Calculated properties

| Formula | Symmetry | Theory | Result |
|---|---|---|---|
| BaV7O9 | P4/mmm | r2SCAN+U | Ba 5p electron count per atom (filled states) 5.9; normalized first moment of the occupied Ba 5p projected density of states about EF -12.56 eV; V 3d electron count per atom (filled states) 3.4; normalized first moment of the occupied V 3d projected density of states about EF -2.94 eV; O 2p electron count per atom (filled states) 5.0; normalized first moment of the occupied O 2p projected density of states about EF -5.24 eV |
| NbPd4Au3 | I4/mmm | r2SCAN | Nb 4d electron count per atom (filled states) 4.0; normalized first moment of the occupied Nb 4d projected density of states about EF -3.37 eV; Pd 4d electron count per atom (filled states) 9.3; normalized first moment of the occupied Pd 4d projected density of states about EF -3.02 eV; Au 5d electron count per atom (filled states) 9.7; normalized first moment of the occupied Au 5d projected density of states about EF -4.45 eV |
| Ca5Ga5Sn | P-6m2 | r2SCAN | Sn 5p electron count per atom (filled states) 4.2; normalized first moment of the occupied Sn 5p projected density of states about EF -1.56 eV |
| RbUNbO6 | Imma | r2SCAN | Rb 4p electron count per atom (filled states) 6.0; mean energy of the filled rubidium 4p states measured from the valence band edge -9.50 eV; U 6d electron count per atom (filled states) 1.7; mean energy of the filled uranium 6d states measured from the valence band edge -3.28 eV; U 5f electron count per atom (filled states) 2.4; mean energy of the filled uranium 5f states measured from the valence band edge -2.00 eV |
| MgNiSi | I4/mmm | r2SCAN | Ni 3d electron count per atom (filled states) 9.0; normalized first moment of the occupied Ni 3d projected density of states about EF -2.25 eV; Si 3p electron count per atom (filled states) 3.6; normalized first moment of the occupied Si 3p projected density of states about EF -3.50 eV |
| TiW | I4/mmm | r2SCAN | Ti 3d electron count per atom (filled states) 2.9; normalized first moment of the occupied Ti 3d projected density of states about EF -1.31 eV; W 5d electron count per atom (filled states) 5.1; normalized first moment of the occupied W 5d projected density of states about EF -2.13 eV |
| CrPHS | R3m | r2SCAN+rVV10 | S 3p electron count per atom (filled states) 4.4; mean energy of the filled sulfur 3p states measured from the valence band edge -3.52 eV |
| AgAu3Ga | P21/m | r2SCAN | Ga 4p electron count per atom (filled states) 2.3; normalized first moment of the occupied Ga 4p projected density of states about EF -4.47 eV |
| Pd4AuBi2 | C2/m | r2SCAN | Bi 6p electron count per atom (filled states) 3.1; normalized first moment of the occupied Bi 6p projected density of states about EF -3.85 eV |
| Sr2Cu4BiAs3 | P-4m2 | r2SCAN | As 4s electron count per atom (filled states) 1.8; normalized first moment of the occupied As 4s projected density of states about EF -11.12 eV; As 4p electron count per atom (filled states) 4.3; normalized first moment of the occupied As 4p projected density of states about EF -3.28 eV |
| Y2NiPtC | P4/mmm | r2SCAN | C 2p electron count per atom (filled states) 3.5; normalized first moment of the occupied C 2p projected density of states about EF -3.41 eV |
| Ag4MnSb2S6 | P21/c | r2SCAN | Ag 4d electron count per atom (filled states) 9.8; mean energy of the filled silver 4d states measured from the valence band edge -3.67 eV; Mn 3d electron count per atom (filled states) 5.3; mean energy of the filled manganese 3d states measured from the valence band edge -2.73 eV; Sb 5s electron count per atom (filled states) 1.8; mean energy of the filled antimony 5s states measured from the valence band edge -8.71 eV |
| GdFeB4 | Pbam | r2SCAN | Gd 5d electron count per atom (filled states) 2.1; normalized first moment of the occupied Gd 5d projected density of states about EF -4.22 eV; Gd 4f electron count per atom (filled states) 7.1; normalized first moment of the occupied Gd 4f projected density of states about EF -4.35 eV; Fe 3d electron count per atom (filled states) 6.7; normalized first moment of the occupied Fe 3d projected density of states about EF -2.48 eV |
| Y6RuBi2 | P-62m | r2SCAN+rVV10 | Bi 6p electron count per atom (filled states) 3.8; normalized first moment of the occupied Bi 6p projected density of states about EF -2.98 eV |
| ordered ScMg0.5Zn1.5 | P-3m1 | r2SCAN | Sc 3d electron count per atom (filled states) 2.3; normalized first moment of the occupied Sc 3d projected density of states about EF -1.65 eV; Zn 3d electron count per atom (filled states) 9.9; normalized first moment of the occupied Zn 3d projected density of states about EF -7.42 eV |
| YCmS3 | Cmcm | r2SCAN | Y 4d electron count per atom (filled states) 1.7; Cm 6d orbital occupancy per atom 1.8; Cm 5f orbital occupancy per atom 7.1; occupied Cm 5f band center relative to the VBM -2.72 eV; S 3p electron count per atom (filled states) 4.7; mean energy of the filled sulfur 3p states measured from the valence band edge -2.23 eV |
| Ta4CrRu3 | P4/mmm | r2SCAN | Ta 5d electron count per atom (filled states) 3.8; normalized first moment of the occupied Ta 5d projected density of states about EF -3.44 eV; Cr 3d electron count per atom (filled states) 5.3; normalized first moment of the occupied Cr 3d projected density of states about EF -1.91 eV; Ru 4d electron count per atom (filled states) 7.3; normalized first moment of the occupied Ru 4d projected density of states about EF -3.75 eV |
| CaLa2Bi2 | P4/mbm | r2SCAN+rVV10 | Bi 6p electron count per atom (filled states) 3.9; normalized first moment of the occupied Bi 6p projected density of states about EF -2.40 eV |
| LuYO3 | Pnma | r2SCAN | O 2p electron count per atom (filled states) 4.9; mean energy of the filled oxygen 2p states measured from the valence band edge -2.05 eV |
| Ca2Ir4AlGe3 | P-4m2 | r2SCAN | Ir 5d electron count per atom (filled states) 8.3; normalized first moment of the occupied Ir 5d projected density of states about EF -3.00 eV; Al 3p electron count per atom (filled states) 2.1; normalized first moment of the occupied Al 3p projected density of states about EF -4.10 eV; Ge 4s electron count per atom (filled states) 1.4; normalized first moment of the occupied Ge 4s projected density of states about EF -9.65 eV |
| HfTiNbRh | P4mm | r2SCAN | Rh 4d electron count per atom (filled states) 8.3; normalized first moment of the occupied Rh 4d projected density of states about EF -3.19 eV |
| ScPd8Ag2 | C2/m | r2SCAN | Sc 3d electron count per atom (filled states) 1.6; normalized first moment of the occupied Sc 3d projected density of states about EF -2.64 eV; Pd 4d electron count per atom (filled states) 9.4; normalized first moment of the occupied Pd 4d projected density of states about EF -2.37 eV; Ag 4d electron count per atom (filled states) 9.8; normalized first moment of the occupied Ag 4d projected density of states about EF -4.28 eV |
| Pt3AuB | R-3m | r2SCAN | Pt 5d electron count per atom (filled states) 8.9; normalized first moment of the occupied Pt 5d projected density of states about EF -3.53 eV; Au 5d electron count per atom (filled states) 9.7; normalized first moment of the occupied Au 5d projected density of states about EF -4.08 eV; B 2p electron count per atom (filled states) 2.4; normalized first moment of the occupied B 2p projected density of states about EF -5.59 eV |
| C12H44Cl12In2N6O4 | P-1 | r2SCAN+rVV10 | Cl 3p electron count per atom (filled states) 5.6; mean energy of the filled chlorine 3p states measured from the valence band edge -0.80 eV |